Task: estimate the r2SCAN+rVV10 result for a top Zn atom (originally bonded to 4 F and 1 O) carrying 1 OiPr (the surface has 1 F fewer) on fluorinated w-ZnO(10-10) (11.9 F/nm²) (1.34 nm² cell) (remark: the surface is metastable, as it has a lower form).
Answer: atoms-in-molecules (AIM) Bader charge of Zn 1.40 e, summed ligand Bader charge -0.57 e, Zn atom outward displacement 0.05 angstrom, minimum Zn-surface bond length 1.96 angstrom and CN of Zn to the surface (remaining bonds, excluding ligands) 4